Simulation summary

orthorhombic Ga2AlN3 in Imm2 by DFT-r2SCAN => density ρ 5.22 g/cm3, formation energy with respect to competing phases 13 meV per atom, cohesive energy 4.91 eV per atom
chalcopyrite CuBSe2 by r2SCAN+rVV10 => density ρ 5.77 g/cm3, formation energy with respect to competing phases 33 meV per atom, cohesive energy 4.15 eV per atom
Cu2CdSiSe4 in Pc by r2SCAN+rVV10 => density ρ 5.46 g/cm3, formation energy with respect to competing phases 11 meV per atom, cohesive energy 3.59 eV per atom
Al2Si2O7 in C2/c by DFT-r2SCAN => density ρ 3.19 g/cm3, formation energy with respect to competing phases 8 meV per atom, cohesive energy 6.46 eV per atom [experimental value: Al2Si2O7 (metakaolinite): density 2.6 g/cm³ (298 K)]
tetragonal Ce3BiO4 in P4/mmm by DFT-r2SCAN => density ρ 7.63 g/cm3, formation energy with respect to competing phases -13 meV per atom, cohesive energy 6.43 eV per atom, N(E_F) 0.76 per eV per atom
cubic Cs2NaScI6 in Fm-3m by r2SCAN+rVV10 => density ρ 4.33 g/cm3, formation energy with respect to competing phases 13 meV per atom, cohesive energy 3.15 eV per atom
rhombohedral Na5Sn2 in R-3m by rev-vdW-DF2 => density ρ 3.09 g/cm3, formation energy with respect to competing phases 1 meV per atom, N(E_F) 0.26 per eV per atom
Ac6OsO12 in R-3 by DFT-r2SCAN => density ρ 8.66 g/cm3, formation energy with respect to competing phases 12 meV per atom, cohesive energy 6.47 eV per atom
B2 ZrCo in Pm-3m, ISPIN = 1 by DFT-r2SCAN => density ρ 7.89 g/cm3, cohesive energy 5.33 eV per atom, N(E_F) 1.161 per eV per atom [experimental value: ZrCo (Pm-3m): density 7.7 g/cm³]
orthorhombic TaO(AsO4) in Pnma by r2SCAN+rVV10 => density ρ 5.09 g/cm3, formation energy with respect to competing phases 23 meV per atom, cohesive energy 5.90 eV per atom
monoclinic K4ThO4 in C2/m by DFT-r2SCAN => density ρ 4.00 g/cm3, formation energy with respect to competing phases 25 meV per atom, cohesive energy 4.54 eV per atom
monoclinic Sb4O5I2 in P21/c by r2SCAN+rVV10 => density ρ 5.52 g/cm3, formation energy with respect to competing phases 6 meV per atom, cohesive energy 3.77 eV per atom
monoclinic P2H in C2/m by optB88-vdW => density ρ 2.04 g/cm3, formation energy with respect to competing phases 14 meV per atom [experimental value: P2H (phase not stated): density 1.83 g/cm³ (292 K)]
tetragonal La5As4Br in I4/m by r2SCAN+rVV10 => density ρ 6.11 g/cm3, formation energy with respect to competing phases 6 meV per atom, cohesive energy 5.35 eV per atom, N(E_F) 0.35 per eV per atom
cubic Ca3Pt4Cd8 in Fm-3m by DFT-PBEsol => density ρ 9.87 g/cm3, formation energy with respect to competing phases -4 meV per atom, N(E_F) 0.46 per eV per atom
Bi2Se3 in C2/m by r2SCAN+rVV10 => density ρ 7.53 g/cm3, formation energy with respect to competing phases 62 meV per atom, cohesive energy 3.00 eV per atom [experimental value: Bi2Se3 (R-3m): cohesive energy 2.62 eV per atom (heats of formation); Bi2Se3 (hexagonal, R-3m): density 7.5 g/cm³ (298 K)]